Cu3N [No. 221], +2.4% biaxial strain in (110), no Poisson relaxation
functional: MACE-MPA-0 (machine-learned potential)
lowest optical-branch frequency at the BZ center (negative for an imaginary mode): 88.52 1/cm

VCdAgSO3 [No. 1]
functional: r2SCAN
lowest optical-branch frequency at the BZ center (negative for an imaginary mode): 55.02 1/cm

Cr2MnMo3V6 [No. 65], ε_[010] = -1.2%, uniaxial
functional: r2SCAN
lowest optical-branch frequency at the BZ center (negative for an imaginary mode): 156.0 1/cm

Al2CO [No. 166], at 6 GPa
functional: r2SCAN
lowest optical-branch frequency at the BZ center (negative for an imaginary mode): 158.0 1/cm
lattice thermal conductivity at 300 K, averaged over x, y and z: 21.29 W m-1 K-1
κL perpendicular to c at 300 K: 22.37 W m-1 K-1
Tr(κL)/3 at 300 K with zero isotopic mass variance: 21.32 W m-1 K-1